crystal, space group, theory, volume [Å³/atom]
tetragonal CaFeF4, I4/mcm, PBE+U, 13.4